Calculated properties

Calculations on tetragonal ScCo₂In [P4/mmm] with HISS yield an electronic density of states near the Fermi level (within about 0.4 eV) of 0.210 states/eV per atom.
Calculations on H substituting for O (site 3 of 3) in Ba5Ta4O15 [P-3m1] (1 in 15) with TM (remark: doubtful) yield a net magnetic moment of the simulation cell (spin only) of 0.248 Bohr magnetons and a max. atomic spin moment ms of 0.102 Bohr magnetons.
With HISS, we obtain for a 2D sheet of ordered GaTe₀.₅S₀.₅ (remark: doubtful) an E_vac − E_CBM of 3.50 eV.
Calculations on a tellurium dopant on a sulfur site (next to 1 Cu, 1 Mn and 2 Zr) in orthorhombic CuMnZrS₄ [Imma] (1-in-16 replacement) with PBEsol yield an electronic density of states near the Fermi level (within about 0.4 eV) of 0.447 states/eV per atom, a spin polarization near EF of 2.07 %, a net magnetic moment of the simulation cell (spin only) of 13.93 Bohr magnetons and a max. atomic spin moment ms of 3.504 Bohr magnetons.
Calculations on the (10-11) surface of hcp Al [P63/mmc] (15.3 Å film) with r2SCAN+D3(BJ)-ATM yield a surface formation energy of 1.12 J m-2. Measurements on Al (Fm-3m) find a mean surface energy of 0.98 J/m² (solid-vapor surface).
Calculations on the (010) surface of WPt2Ge3 [Pmc21] (9.3 Å film) with LDA (remark: doubtful: it includes the strain energy of another functional's geometry) yield a surface formation energy of 2.53 J m-2.
With r2SCAN+D4, we obtain for an arsenic dopant on a selenium site in hexagonal SbSeCl [P6₃mc] (1-in-18 replacement) (remark: doubtful: this method may have relaxed the cell to another structure than the given one) a ΔE_sub of 1.27 eV.
Calculations on neutral antisite iron on the cobalt sublattice in rhombohedral Fe₄CoAl₂ [R3̄m] (28-atom supercell, referenced to the pure elements) with r2SCAN (remark: doubtful) yield a defect formation energy of 0.41 eV.
Calculations on the (101̄0) surface of rhombohedral Ti₃Rh₄Au [R3̄m] (t_film = 6.3 Å) with HSE06 (remark: doubtful: it includes the strain energy of another functional's geometry) yield a surface formation energy of 2.11 J m-2.
With r2SCAN, we obtain for a tellurium dopant on an iodine site (site 1 of 2) in triclinic CuFeBr₂I₂ [P1] (1-in-8 replacement) a net magnetic moment of the simulation cell (spin only) of 1 Bohr magnetons and a max. atomic spin moment ms of 3.724 Bohr magnetons.
With HSE06, we obtain for the (101) surface of tetragonal Fe₃B₂ [P4/mbm] (t_film = 6.3 Å) (remark: doubtful) a WF of 4.25 eV.
Calculations on neutral antisite indium on the silver sublattice (11-fold site) in trigonal Ni₄Ag₃In₃ [P3̄m1] (30-atom supercell, referenced to the pure elements) with MACE-MPA-0 (machine-learned potential) yield a defect formation energy of -0.71 eV.
With SevenNet-0 (machine-learned potential), we obtain for neutral antisite bismuth on the gold sublattice in tetragonal CaAuBi₂ [P4/nmm] (32-atom supercell, referenced to the pure elements) a defect formation energy of 0.57 eV.
Calculations on the (112̄0) surface of rhombohedral SrAgCu₂ [R3m] (t_film = 8.6 Å) with MS0 yield an electronic density of states near the Fermi level (within about 0.2 eV) of 0.415 states/eV per atom.
Calculations on Co3Ga2Ge2 [Immm] with PBEsol yield a bulk elastic modulus of 161 GPa.
Calculations on orthorhombic Au₄InSn₂ [Pbam] with r2SCAN (remark: doubtful) yield an electronic density of states near the Fermi level (within about 0.4 eV) of 0.292 states/eV per atom.
Calculations on hexagonal VFeSb [P6₃/mmc] with r2SCAN yield an electronic density of states near the Fermi level (within about 0.2 eV) of 1.210 states/eV per atom, a spin polarization near EF of 11.06 % and a max. atomic spin moment ms of 2.146 Bohr magnetons.
Calculations on the (100) surface of orthorhombic LuAlSi [Cmcm] (t_film = 7.9 Å) with HSE06 (remark: doubtful) yield an electronic density of states near the Fermi level (within about 0.2 eV) of 0.383 states/eV per atom.
Calculations on Sn substituting for V in TiVMo2N4 [P3m1] (1 in 4) with r2SCAN yield a ΔE_sub of 5.68 eV.
Calculations on neutral hydrogen in an interstitial position in monoclinic YAu₈Al₄ [C2/m] (26-atom supercell, referenced to the pure elements) with PBEsol yield a defect formation energy of 0.67 eV.
Calculations on a (0001)-oriented film of Co (cobalt) (thickness of about 10 Å, with substitution of the outermost Co by Rh) with HISS yield an electronic density of states near the Fermi level (within about 0.2 eV) of 0.280 states/eV per atom, a spin polarization near EF of -13.59 % and a max. atomic spin moment ms of 2.061 Bohr magnetons.
Calculations on the (112̄0) surface of karelianite (vanadium sesquioxide) (t_film = 4.8 Å) with r2SCAN+D3(BJ)-ATM yield a WF of 4.03 eV. Experimentally, V2O3 (R-3c) has a work function of 4.9 eV (photoemission spectroscopy).
With r2SCAN, we obtain for a bromine dopant on a chlorine site in monoclinic VH₄O₂Cl₂ [C2/m] (1-in-10 replacement) (remark: not the ground state) a net magnetic moment of the simulation cell (spin only) of 15 Bohr magnetons and a max. atomic spin moment ms of 2.412 Bohr magnetons.
Calculations on the (001) surface of tetragonal TaNi₄P₂ [P4₂/mnm] (t_film = 7.0 Å) with GAM yield an electronic density of states near the Fermi level (within about 0.2 eV) of 0.752 states/eV per atom.
With MACE-MPA-0 (machine-learned potential), we obtain for monoclinic Ag₂Zn₂TeO₆ [C2/m] a bulk elastic modulus of 67 GPa.
With SG4, we obtain for rhombohedral Sr₂PdAl [R3m] (remark: doubtful: it includes the strain energy of another functional's geometry) a ΔEf of -0.41 eV/atom.
Calculations on a neutral magnesium vacancy defect in orthorhombic Mg₂Pt₅Sb [Pbam] (periodic cell with 32 atoms) with PBEsol yield an electronic density of states near the Fermi level (within about 0.4 eV) of 0.323 states/eV per atom.
Calculations on monoclinic SrPt₃P [C2/m] with HSE06 yield an electronic density of states near the Fermi level (within about 0.4 eV) of 0.322 states/eV per atom.
Calculations on the (110) surface of tetragonal Nb₂VAu [P4/mmm] (t_film = 4.6 Å) with PBEsol yield a WF of 4.37 eV.
With LDA, we obtain for kesterite-type CZTS (remark: doubtful) a theoretical widest band gap in the vicinity of the Fermi level of 0.318 eV.
With r2SCAN, we obtain for the (110) surface of TiRuPtAl [P4mm] (6.6 Å film) a WF of 4.75 eV.
With HSE06, we obtain for a neutral zinc vacancy defect (site 1 of 2) in tetragonal ordered Hg₀.₂Zn₀.₈Te [I4̄m2] (periodic cell with 30 atoms) a theoretical widest band gap in the vicinity of the Fermi level of 1.445 eV and a theoretical gap between the highest occupied and lowest unoccupied levels of 0.000 eV.